Calculated properties

An In atom (bonded to 5 O; 2.22 Å from the defect) at an O vacancy (charge +2; the missing O was bonded to 1 In and 3 Zn; nearest metals Zn at 2.0 Å, In at 2.2 Å, Zn at 2.4 Å, Zn at 2.7 Å and Zn at 3.3 Å) in amorphous InGaZnO4 was studied in LAK on r²SCAN geometries (remark: such values missed their lab check, which had only other elements; a learned potential made the glass; includes a lasting rearrangement of the glass), where its ¹¹⁵In NQCC (C_Q) equals 297 MHz.